Computed values

SevenNet-l3i5 (machine-learned potential) gives the B_{i}^{0} defect in Co1 Mo2 Ni1 (I4/mmm) (32-atom supercell, referenced to the pure elements) a formation energy of 0.2 eV.